transition-state theory with Eckart tunneling on ωB97M-V//ωB97X-D3(BJ) run on the gas-phase ligand exchange Mo(N(CH3)2)4 + Si2H6 → MoH(N(CH3)2)3 + CH3N(CH3)SiH2SiH3 (remark: not checked against measurements; needs a change of spin, so may be far slower) finished: log10 of the reaction probability per collision (100 °C, singlet path, high-pressure limit) = -9.2, log10 of the reaction probability per collision (200 °C, singlet path, high-pressure limit) = -8.5, log10 of the reaction probability per collision (300 °C, singlet path, high-pressure limit) = -8.1, log10 of the reaction probability per collision (400 °C, singlet path, high-pressure limit) = -7.7
transition-state theory with Eckart tunneling on ωB97M-V//ωB97X-D3(BJ) run on the gas-phase abstraction Ti(CH3)Cl3 + CH3 → Ti(CH3)Cl2 + CH3Cl (remark: not checked against measurements) finished: log10 of the reaction probability per collision (100 °C, high-pressure limit) = -12.1, log10 of the reaction probability per collision (200 °C, high-pressure limit) = -10.3, log10 of the reaction probability per collision (300 °C, high-pressure limit) = -9.1, log10 of the reaction probability per collision (400 °C, high-pressure limit) = -8.2
transition-state theory with Eckart tunneling on ωB97M-V//ωB97X-D3(BJ) run on reaction in which gaseous Ir(acac)(CO)2 and GeH4 swap ligands to produce gaseous IrH(CO)2 and GeH3OC(CH3)(CHC(CH3)(O)), acac: acetylacetonate (remark: not checked against measurements) finished: log10 of the reaction probability per collision (100 °C, high-pressure limit) = -24.9, log10 of the reaction probability per collision (200 °C, high-pressure limit) = -19.0, log10 of the reaction probability per collision (300 °C, high-pressure limit) = -16.0, log10 of the reaction probability per collision (400 °C, high-pressure limit) = -14.2
transition-state theory with Eckart tunneling on ωB97M-V//ωB97X-D3(BJ) run on exchange reaction Sn(CH3)4(g) + SiH2Cl2(g) → Sn(CH3)3Cl(g) + SiH2ClCH3(g) (remark: not checked against measurements; part of the path wasn't followed, so the barrier may be higher) finished: log10 of the reaction probability per collision (100 °C, high-pressure limit) = -26.6, log10 of the reaction probability per collision (200 °C, high-pressure limit) = -22.2, log10 of the reaction probability per collision (300 °C, high-pressure limit) = -19.2, log10 of the reaction probability per collision (400 °C, high-pressure limit) = -17.2